Calculated properties

## UOsB4 (Cmmm)
AM05+SOC results
computed E_gap: 0.00 eV

## YRh2GaSi (P4/nmm)
DFT (PBEsol) results
formation energy per atom: -1.01 eV atom⁻¹